luzonite Ga0.75Al0.25As, phosphorus incorporated on the gallium sublattice (P_Ga), alloy with an ordered atomic arrangement
functional: r2SCAN
Bader charge of the P atom (defect charge +2): -0.11 e
Bader charge of the P atom (defect charge +1): -0.02 e
Bader charge of the P atom (defect charge 0): 0.05 e
Bader charge of the P atom (defect charge -1): -0.24 e